Calculated properties

When Li2HgSc2Te5 (space group R3m) is calculated with r²SCAN+rVV10, the volume is 29.6 Å³ per atom. We ran r2SCAN on MnFeSiN3 (space group Cc) and found that its volume is 10.7 Å³ per atom.